First-principles data

- H at an interstitial site in amorphous In-Al-Zn oxide (In:Al:Zn = 3:1:2 at. ratio), mean over sites: DD-PBE0 (remark: a learned potential made the glass; leaves out levels buried in the valence band, so may be too shallow) E$_{KS}$(H, occupied) − E$_C$ at charge state -1 -2.81 eV
- H interstitial in an amorphous In-Ti mixed oxide (In:Ti = 5:1 by moles of metal), mean over sites: HSE06 (relaxed in HSE06) (remark: a learned potential made the glass; probably too shallow; leaves out levels buried in the valence band, so may be too shallow) E$_{KS}$(H, occupied) − E$_C$ at charge state -1 -2.29 eV